Computed values

Formula & Symmetry & Functional & Result & measured \\
\hline
Ba2Cu3Al5 & Ibam, no. 72 & DFT-r2SCAN & interband ε2 at 3 eV 11; interband ε2 at 5 eV 5.2 & - \\
half-Heusler FeTiTe & - & DFT-r2SCAN & average electron effective mass 0.74 m_0 & - \\
MnIrO4 & I41md & r2SCAN+U & DOS at EF with SOC 0.40 per eV per atom & - \\
ScMgZrAg & P4mm, no. 99 & DFT-r2SCAN & nearest-neighbour Mg–Ag distance 2.90 Å; nearest-neighbour Sc–Ag distance 3.01 Å; nearest-neighbour Sc–Zr distance 3.16 Å & - \\
Rb2UBr6 & Fm-3m & r2SCAN+U & ΔHf -1.8 eV/atom & - \\
NaCuAlF6 & P-31c, no. 163 & DFT-r2SCAN & effective mass of electrons in the (001) plane 23 m_0 & - \\
In2Te3 & C2/m, no. 12 & r2SCAN+rVV10 & hole effective mass along the b axis 0.28 m_0; hole effective mass mh* at 19° to the [101] axis 0.60 m_0; hole effective mass mh* at 2° to the [10−1] axis 1.9 m_0 & In2Te3 (F-43m): hole mass = 1.23 m_e (300 K) \\
RhPd2Sn4 & C2/m, no. 12 & DFT-r2SCAN & mean Bader basin volume V_Bader of Rh 19.8 Å3; mean Bader basin volume V_Bader of Pd 20.0 Å3; mean Bader basin volume V_Bader of Sn 21.2 Å3 & - \\
NaZn2GaSe4 & I-42m & r2SCAN+rVV10 & principal EFG component Vzz at the Se site -23.0 ×10²¹ V/m²; Se quadrupolar asymmetry parameter ηQ 0.39 & - \\
Mo2Ni6Ir & Fmmm & DFT-r2SCAN & width of the hyperbolic region 0.00 eV; mean imaginary dielectric constant ε₂ due to interband transitions at wavelengths of 800 to 2500 nm 70 & - \\
Rb2Sc2SnS6 & C2/m & r2SCAN+rVV10 & average electron effective mass 0.72 m_0 & - \\
NiAuGe2 & P-3m1 & DFT-r2SCAN & average QTAIM charge of Ni -0.18 e; average QTAIM charge of Au -0.48 e; average QTAIM charge of Ge 0.33 e & - \\
NaAlAs2O7 & P21/c, no. 14 & DFT-r2SCAN & energy separation between the two highest valence bands 0.00 eV & - \\
AgMg5O6 & C2/m, no. 12 & DFT-r2SCAN & electron DOS effective mass 7.9 m_0; conduction band effective density of states Nc at 300 K 5.6e+20 cm⁻³; energy difference from the first conduction band to the next with the same spin 2.98 eV; hole effective mass 7.5 m_0; density of states effective mass of holes 13 m_0; hole effective density of states (Nv) at 300 K 1.2e+21 cm⁻³ & - \\
FeCoRh4Ga2 & P4/mmm, no. 123 & DFT-r2SCAN & interband ε2 at 0.5 eV 5.5; interband ε2 at 0.75 eV 14; interband ε2 at 1 eV 25; interband ε2 at 1.25 eV 28; interband ε2 at 1.5 eV 33; interband ε2 at 2 eV 24 & - \\
SmAuPb & P63/mmc, no. 194 & DFT-r2SCAN & bare Drude plasma energy 3.01 eV; minimum unscreened plasma energy over polarizations 2.08 eV; lowest plasmon energy 11.18 eV; −ε1/ε2 at 633 nm 0.06; solar absorptance αs (opaque) 43 %; visible light transmittance of a 10 nm film 26 % & - \\